First-principles data

Formula & Space group & Case & Theory & Lowest optical phonon at the zone centre (negative if imaginary) [cm⁻¹] \\
\hline
In4Al3P2Sb5 & R3m, #160 & using the In4Al3As2Sb5 cell parameters & DFT (PBEsol) & 23.47 \\